crystal; symmetry; case; functional; surface energy σ [J/m2]
HgCdMg2Se4(11-20) slab; P3m1, No. 156; d_slab = 6.4 Å; MACE-MPA-0 (machine-learned potential); 0.31